Computed values

single CO molecule on freestanding graphene with a pore formed by removing two fused rings (ten carbons) and capping each of the 8 edge atoms with one H by HSE06-D3(BJ) on r2SCAN+rVV10 geometries (remark: r2SCAN+rVV10 missed its lab check on the few such cases measured) -> E(physisorbed system) − E(clean surface) − E(free adsorbate) -0.151 eV
AlMe3 adsorbed on hydroxylated β-Ga2O3(010), with 5.8 terminal OH and 5.8 bridging OH per nm², not dissociated, surface concentration 0.73E14 cm-2 by ωB97M-V//r2SCAN+rVV10 (remark: not checked against measurements; at best metastable, as a reacted form is lower in r2SCAN+rVV10) -> adsorption energy relative to ½ Al2Me6 -1.04 eV
AlCl3 adsorbed on Si(110), with one H on each top Si atom, coverage 0.80 per nm², intact by rev-vdW-DF2//r2SCAN+rVV10 (remark: not checked against measurements) -> E_ads (vs. ½ Al2Cl6) 0.01 eV
atomic C on the Pd(100) surface, 1.6 C atoms/nm², most stable site by RPBE on rescaled rev-vdW-DF2 geometries (remark: the same calculation in rev-vdW-DF2 missed its lab check on pure metals) -> ΔE_ads(C) vs. CH4(g) − 2 H2(g) (< 0 exothermic) 1.17 eV
AlMe2Cl adsorbed on amorphous Al2O3 with 7.2 F per nm², coverage 0.90 per nm², intact by RPBE-D3//r2SCAN+rVV10 (remark: not checked against measurements; one small patch, and a learned potential made the glass; the surface is metastable, as it has a lower form; a bond of the surface opens) -> adsorption energy relative to half a free dimethylaluminium chloride molecule, [AlMe2Cl]2 -1.14 eV
AlCl3 on amorphous SiO2 with 4.1 OH/nm², not dissociated, surface concentration 0.69E14 cm-2 by r2SCAN+rVV10 (remark: this method missed its lab check; one small patch, and a learned potential made the glass; the surface is metastable, as it has a lower form) -> E_ads (vs. ½ Al2Cl6) -1.14 eV
BH3 adsorbed on the hydroxylated monoclinic ZrO2 (-111) surface (4.5 bridging OH/nm²), not dissociated, surface concentration 0.75E14 cm-2 by RPBE-D3//r2SCAN+rVV10 (remark: not checked against measurements; a bond of the surface opens) -> E_ads (vs. ½ B2H6) -0.85 eV
AlMe2Cl adsorbed on bare bixbyite In2O3(111), not dissociated, surface concentration 0.56E14 cm-2 by RPBE-D3//r2SCAN+rVV10 (remark: not checked against measurements) -> adsorption energy relative to half a free dimethylaluminium chloride molecule, [AlMe2Cl]2 -1.92 eV
AlMe3 adsorbed on a free monolayer of WSe2, not dissociated, surface concentration 0.66E14 cm-2 by RPBE-D3//r2SCAN+rVV10 (remark: not checked against measurements) -> adsorption energy relative to ½ Al2Me6 -0.22 eV
AlMe2Cl adsorbed on GaAs(100)-(2×2), ending in As-S pairs, not dissociated, surface concentration 0.78E14 cm-2 by RPBE-D3//r2SCAN+rVV10 (remark: not checked against measurements) -> adsorption energy relative to half a free dimethylaluminium chloride molecule, [AlMe2Cl]2 -0.58 eV
atomic O on the Si-terminated tetragonal WSi2(112) surface, 1.2 O/nm², most stable site by RPBE on rescaled rev-vdW-DF2 geometries (remark: the same calculation in rev-vdW-DF2 missed its lab check on pure metals) -> O adsorption energy E_ads referenced to gas-phase H2O minus H2 (negative values are exothermic) -0.67 eV
BH3 on an initially clean (111) surface of CoSi2, topmost layers Si-Co-Si, not dissociated, surface concentration 0.91E14 cm-2 by r2SCAN+rVV10 (remark: not checked against measurements) -> E_ads (vs. ½ B2H6) -0.59 eV
one N2 molecule on free-standing pristine monolayer 1H-MoS2 by rev-vdW-DF2 on r2SCAN+rVV10 geometries (remark: r2SCAN+rVV10 missed its lab check on the few such cases measured) -> E(physisorbed system) − E(clean surface) − E(free adsorbate) -0.091 eV
BH3 on unpassivated, bare Mo(110), not dissociated, surface concentration 0.89E14 cm-2 by rev-vdW-DF2 (remark: the same calculation in r2SCAN+rVV10 missed its lab check) -> E_ads (vs. ½ B2H6) -1.95 eV
adsorbed AlCl3 on β-Si3N4(0001) terminated with 6.0 Cl plus 6.0 NH per nm², not dissociated, surface concentration 0.67E14 cm-2 by HSE06-D3//r2SCAN+rVV10 (remark: not checked against measurements) -> E_ads (vs. ½ Al2Cl6) 0.10 eV
AlCl3 on F/H-terminated GaN(10-10) (one F atop every surface Ga, one H atop every surface N), not dissociated, surface concentration 1.01E14 cm-2 by rev-vdW-DF2//r2SCAN+rVV10 (remark: not checked against measurements; at best metastable, as a reacted form is lower in r2SCAN+rVV10) -> E_ads (vs. ½ Al2Cl6) -0.76 eV
one CO molecule on free-standing monolayer h-BN with a triangular nine-atom hole (six B and three N) whose 9 rim atoms each carry one H by rev-vdW-DF2 on r2SCAN+rVV10 geometries (remark: r2SCAN+rVV10 missed its lab check on the few such cases measured) -> adsorption energy (in its physisorption well on the way in, negative if bound) -0.177 eV, relative energy ΔE at the minimum within the pore (free-gas reference) -0.179 eV, adsorption energy (in its physisorption well on the way out, negative if bound) -0.119 eV
bare AlN(10-10), reaction GaH(g) → GaH* (adsorption of a growth species), slab model with a 1.23 nm² lateral cell by RPBE//r2SCAN+rVV10 (remark: not checked against measurements) -> energy change on adsorption ΔE -1.79 eV
one He atom on free-standing pristine monolayer 1T-PtSe2 by RPBE-D3(0) on r2SCAN+rVV10 geometries (remark: r2SCAN+rVV10 missed its lab check on the few such cases measured) -> E(physisorbed system) − E(clean surface) − E(free adsorbate) -0.018 eV
BH3 adsorbed on clean Ge(100)-(2×2), primitive cell, buckled dimers, not dissociated, surface concentration 0.78E14 cm-2 by RPBE-D3//r2SCAN+rVV10 (remark: the same calculation in r2SCAN+rVV10 missed its lab check) -> E_ads (vs. ½ B2H6) -0.07 eV
H adsorbed on Ir(100), 1.7 H/nm², most stable site by rev-vdW-DF2 (remark: this method missed its lab check on pure metals; the real surface reconstructs, unlike this one; not fully relaxed) -> chemisorption energy of hydrogen (reference: 0.5 H2 gas, exothermic negative) -0.65 eV
atomic P on the Ni-terminated δ-Ni2Si(100) surface, axes b < a < c, 1.9 P atoms/nm², most stable site by r2SCAN+rVV10 on rescaled rev-vdW-DF2 geometries (remark: the same calculation in rev-vdW-DF2 missed its lab check on pure metals; the clean slab may be magnetic) -> E_ad of P with μ_P = E(PH3) − (3/2) E(H2) (gas-phase molecules, negative if exothermic) -1.51 eV
AlMe3 adsorbed on hydroxylated hexagonal La2O3(0001), with 10.0 OH per nm², coverage 0.83 per nm², intact by RPBE-D3//r2SCAN+rVV10 (remark: not checked against measurements; one of several forms of this termination; the surface is metastable, as it has a lower form; a bond of the surface opens) -> adsorption energy relative to ½ Al2Me6 -1.39 eV
AlMe3 adsorbed on bare Ni(100), coverage 1.04 per nm², intact by r2SCAN+rVV10 (remark: this method missed its lab check; at best metastable, as a reacted form is lower in r2SCAN+rVV10) -> adsorption energy relative to ½ Al2Me6 -1.61 eV
atomic H on the Si-terminated C54-TiSi2(111) surface, axes a < b < c, 1.5 H atoms/nm², most stable site by RPBE on rescaled rev-vdW-DF2 geometries (remark: the same calculation in rev-vdW-DF2 missed its lab check on pure metals; the clean surface is partly reconstructed) -> chemisorption energy of hydrogen (reference: 0.5 H2 gas, exothermic negative) -0.15 eV
AlCl3 adsorption on the bare tetragonal-phase SrTiO3(001) slab, TiO2 termination, not dissociated, surface concentration 0.83E14 cm-2 by rev-vdW-DF2//r2SCAN+rVV10 (remark: not checked against measurements; partly dissociated, with a bond stretched by over 18%; the real surface's reconstruction is left out) -> E_ads (vs. ½ Al2Cl6) -2.91 eV
F adsorbed on Cu(111), 2.0 F/nm², most stable site by r2SCAN+rVV10 on rescaled rev-vdW-DF2 geometries (remark: the same calculation in rev-vdW-DF2 missed its lab check on pure metals) -> adsorption energy (F taken from gaseous HF minus ½ H2, negative if exothermic) -0.50 eV
AlMe2Cl adsorbed on aminated monoclinic HfO2(001), with 3.8 bridging NH2 and 3.8 bridging OH per nm², not dissociated, surface concentration 0.95E14 cm-2 by ωB97M-V//r2SCAN+rVV10 (remark: not checked against measurements; the surface is metastable, as it has a lower form) -> adsorption energy relative to half a free dimethylaluminium chloride molecule, [AlMe2Cl]2 -1.49 eV
Me3Al on the unpassivated NiO(100) surface, not dissociated, surface concentration 0.73E14 cm-2 by HSE06-D3//r2SCAN+rVV10 (remark: not checked against measurements; no Hubbard U) -> adsorption energy relative to ½ Al2Me6 -1.79 eV
Al(CH3)2Cl/GaSb(110) (clean surface), not dissociated, surface concentration 0.63E14 cm-2 by ωB97M-V//r2SCAN+rVV10 (remark: the same calculation in r2SCAN+rVV10 missed its lab check) -> adsorption energy relative to half a free dimethylaluminium chloride molecule, [AlMe2Cl]2 -0.75 eV
AlCl3 on Ru(0001) bearing a (2×2) quarter layer of O at hcp sites, not dissociated, surface concentration 0.99E14 cm-2 by vdW-DF2 (remark: not checked against measurements) -> E_ads (vs. ½ Al2Cl6) -1.47 eV
one Ar atom on free-standing graphene with a six-atom hole (one ring) whose 6 rim atoms are replaced by O by RPBE-D3(0) on r2SCAN+rVV10 geometries (remark: r2SCAN+rVV10 missed its lab check on the few such cases measured) -> E(physisorbed system) − E(clean surface) − E(free adsorbate) -0.094 eV